{"compound": "H-decorated O vacancy near the interface of amorphous La₂O₃ on amorphous SiO₂", "system": "distance from interface 1 into the amorphous SiO₂: 0.3 Å", "method": "r2SCAN", "remark": "one site in one model; the passivant doesn't stay bonded at the defect; includes a wider rearrangement of the stack; an unsure charge correction; its depth differs with its charge; the same calculation in HSE06 missed its lab check", "+3/+1 CTL referenced to the VBM of amorphous La₂O₃ [eV]": 0.89}